Computed values

We ran SG4 on orthorhombic thallium(I) orthovanadate [Imm2, orthorhombic] and found that its calculated bandgap is 2.33 eV.